{"formula": "Pb4CdSeTe4", "sg": "R3m", "xc": "rev-vdW-DF2", "directional harmonic mean hole mass ⟨1/mh*⟩⁻¹ [m_0]": 0.261}
{"formula": "In6Ga2Te3Se5", "sg": "Pm", "case": "-2% (001) biaxial strain", "xc": "PBE+D3(BJ)", "V/N [A^3/atom]": 30}
{"formula": "elemental selenium", "sg": "P3121", "case": "+1.5% [0001] uniaxial strain, lateral dimensions fixed", "xc": "LDA", "E_strained − E_unstrained [meV per atom]": 1.854, "axial stress under uniaxial loading (tensile positive) [GPa]": 1.682}
{"formula": "PbSrHf2O6", "sg": "Amm2", "xc": "LDA", "V/N [A^3/atom]": 14}